HSE06-D3(BJ) on r2SCAN+rVV10 geometries predicts that one He atom on free-standing monolayer 1H-MoS2 with two neighbouring S vacancies in the upper face (saddle-point configuration for penetration) has a size of the largest atomic moment that opposes the main one (in its PAW sphere) of 0.80 μB, a size of the largest atomic moment (in its PAW sphere) of 0.80 μB and a calculated gap between the filled and empty levels at Γ (in a periodic sheet of 79 atoms) of 1.32 eV. RPBE-D3(0) on r2SCAN+rVV10 geometries predicts that one Ne atom on free-standing graphene with a six-atom hole (one ring) (in its physisorption well) has a size of the largest atomic moment that opposes the main one (in its PAW sphere) of 0.52 μB and a size of the largest atomic moment (in its PAW sphere) of 0.52 μB.